At the DFT (r2SCAN) level, Ba2Pb2As2O [I4/mmm] shows a volume of 29 Å³ per atom. According to mTASK, Mg2Cd3Se3Te2 [R3m] (-3.6% strain applied along the [0001] axis) has a calculated smallest direct gap of 1.902 eV.